PBEsol run on BaCaSr4In2O2 (space group I4/mmm) (remark: doubtful: the cell and its end members may not have kept one structure) finished: ΔE_mix vs. P4/mmm BaSr2InO and P4/mmm CaSr2InO = 13.03 meV/atom